| Compound | Space group | Functional | Remark | Density [g cm⁻³] | experimental value |
|---|---|---|---|---|---|
| SrRuF5 | C2/c | DFT-r2SCAN | - | 4.04 | - |
| FeCaN3 | Pmma | DFT-r2SCAN | - | 3.33 | - |
| CoMnTa | Imma | DFT-r2SCAN | - | 12.2 | - |
| TiLu2O5 | Cmcm | DFT-r2SCAN | - | 7.15 | - |
| Co3MgLi4O8 | C2/m | r²SCAN+U | - | 4.54 | - |
| PtPd3Fe2 | Cmcm | DFT-r2SCAN | elastically unstable | 12.1 | - |
| WTeS | F-43m | DFT-r2SCAN | - | 8.38 | - |
| Pd3FeSb8 | R-3 | DFT-r2SCAN | - | 8.15 | - |
| Sr3Ca5 | P4mm | DFT-r2SCAN | - | 2.01 | - |
| AuCu3-type Ga3Np | - | DFT-r2SCAN | - | 9.57 | - |
| AuGe2S2 | C2/m | r²SCAN+rVV10 | elastically unstable | 6.42 | - |
| Co8HfMg3 | P3m1 | DFT-r2SCAN | - | 7.54 | - |
| Y4C5 | Pbam | DFT-r2SCAN | - | 4.77 | - |
| MgW4O12 | P-42m | r²SCAN+U | - | 7.40 | - |
| Hg3CeSe2F6 | C2/m | r²SCAN+rVV10 | - | 7.76 | - |
| Sr3MnSnO7 | I4mm | r²SCAN+U | - | 5.75 | - |
| K3IrC6N6 | Pbcn | DFT-r2SCAN | - | 2.56 | - |
| Ga4Pd3Sr2Si | P-4m2 | DFT-r2SCAN | - | 6.72 | - |
| AgGa8Al5 | I-4 | DFT-r2SCAN | - | 5.19 | - |
| Sn4CuIr3Sr2 | P-4m2 | DFT-r2SCAN | - | 9.56 | - |
| Ga7CuSr2 | P-4m2 | DFT-r2SCAN | - | 5.97 | - |
| As3P | Cmcm | DFT-r2SCAN | - | 5.08 | - |
| Mg4Sc | R-3m | DFT-r2SCAN | elastically unstable | 2.03 | - |
| LaBa3 | P-6m2 | DFT-r2SCAN | - | 4.00 | - |
| KO2 (potassium superoxide) | Immm | DFT-r2SCAN | - | 2.34 | KO2 (I4/mmm): density = 2.158 g/cm³ (293 K) |
| NiY2Sb2 | P6_3/mmc | DFT-r2SCAN | - | 6.52 | - |
| MnN2F2 | C2/m | r²SCAN+rVV10 | elastically unstable | 2.77 | - |
| AlAg4F7 | C2/m | DFT-r2SCAN | elastically unstable | 5.87 | - |
| BaPd2SnSb | P4/nmm | DFT-r2SCAN | - | 8.05 | - |
| Ba2Te3O10 | C2/m | DFT-r2SCAN | - | 6.05 | - |
| C32H24N2O8Rh2 | C2/m | r²SCAN+rVV10 | - | 1.63 | - |
| ZrCaGe2O7 | C2 | DFT-r2SCAN | - | 4.37 | - |